Simulation summary

Formula  System  Method  Remark  Result
amorphous HfO2 surface model (OH coverage = 6.7 nm⁻²)  band of the O-H stretch of OH bonded to Hf (one mode per cell) at the reacting site before the step O-H* + MoO2Cl2 → O-MoO2Cl* + HCl, 1.2 nm² cell  r2SCAN+rVV10  one small patch, and a learned potential made the glass  mean length of the bonds involved in the stretch 0.959 Å; Cartesian interatomic force constant along the bond 50.8 eV/Å²
α-cristobalite SiO2(101) with 4.9 single silanols per nm²  band of the O-H stretch of hydrogen-bonded OH bonded to Si (one mode per cell) at the reacting site after the step O-H* + MoOCl4 → O-MoOCl3* + HCl, 1.6 nm² cell  GGA-PBEsol  the product may have lower forms  mean length of the bonds involved in the stretch 0.985 Å
amorphous InGaZnO4 surface model (OH coverage = 6.9 nm⁻²)  band of the Si-O stretch of O bonded to Ga and Si (mixed with the Si-O stretch of OH bonded to Si; one mode per cell) at the reacting site after the step O-Si(SiCl3)Cl2* + H2O → O-Si(SiCl3)Cl(OH)* + HCl (earlier: Si2Cl6 binds at O-H and loses Cl as HCl; SiCl3 = trichlorosilyl), 1.2 nm² cell  r2SCAN+rVV10  one small patch, and a learned potential made the glass; the product may have lower forms  mean length of the bonds involved in the stretch 1.599 Å; Cartesian interatomic force constant along the bond 31.5 eV/Å²; band composition (share of the assigned motion) 65 %
2×1-reconstructed (100) face of silicon with one hydrogen atom chemisorbed on every dimer atom  band of the Hf-O stretch of O bonded to C and Hf (one mode per cell) at the reacting site after the step Si-H* + Hf(MeCp)2Me(OMe) → Si-Hf(MeCp)2(OMe)* + CH4, 1.2 nm² cell  GGA-PBEsol  the product may have lower forms  mean length of the bonds involved in the stretch 1.928 Å
Mo(110) with no preadsorbed species  band of the C-H stretch of CH3 bonded to Mo and Si (the 2nd highest in wavenumber of 3 such; one mode per cell) at the reacting site after the step SiHMe3 → SiMe3* + H*, 1.1 nm² cell  r2SCAN+rVV10  the product may have lower forms  mean length of the bonds involved in the stretch 1.125 Å; Cartesian interatomic force constant along the bond 21.5 eV/Å²
Cu(100) with no preadsorbed species  band of the symmetric C-H stretch of CH3 bonded to Si (3 modes per cell) at the reacting site after the step SiMe3(NMe2) → SiMe3* + NMe2*, 1.0 nm² cell  r2SCAN+rVV10  the product may have lower forms  mean length of the bonds involved in the stretch 1.098 Å; Cartesian interatomic force constant along the bond 29.2 eV/Å²
dimerized 2×1 (100) surface of Si0.5Ge0.5 with one hydrogen atom chemisorbed on each dimer atom  band of the C-C stretch of CH3 bonded to C (mixed with the rock of CH3 bonded to C; the higher in wavenumber of 2 such; 3 modes per cell) at the reacting site after the step Si-H* + Hf(NEtMe)4 → Si-Hf(NEtMe)3* + HNEtMe, 1.2 nm² cell  rev-vdW-DF2  one random arrangement of the alloy; the product may have lower forms  mean length of the bonds involved in the stretch 1.530 Å
bare (100) surface of MgO  band of the antisymmetric C-H stretch of CH3 bonded to Mg and Si (mixed with the antisymmetric C-H stretch of CH3 bonded to Si; 2 modes per cell) at the reacting site after the step SiMe3(NMe2) → SiMe3* + NMe2*, 1.4 nm² cell  r2SCAN+rVV10  the product may have lower forms  mean length of the bonds involved in the stretch 1.096 Å; Cartesian interatomic force constant along the bond 29.8 eV/Å²; band composition (share of the assigned motion) 78 %